Compound	System	Functional	Remark	Initial-state ΔBE(O 1s) vs. the O mean in the defect-free film [eV]	Initial-state oxygen 1s core-electron binding energy minus that of the same atom without the defect [eV]
low-density a-InGaZnO4 (ρ = 5.24 g/cm³)	O atom (bonded to 2 In, 1 Ga and 1 Zn; 3.82 Å from the defect) at an O vacancy (charge +2; the missing O was bonded to 2 In, 1 Ga and 1 Zn; nearest metals Zn at 1.9 Å, Ga at 2.0 Å, In at 2.3 Å, In at 3.1 Å and In at 3.6 Å)	r²SCAN	not checked against measurements; a learned potential made the glass; includes a lasting rearrangement of the glass; without the cell's charged background, about 0.2 eV higher per unit of positive charge; with the core hole its sign may differ	0.35	0.46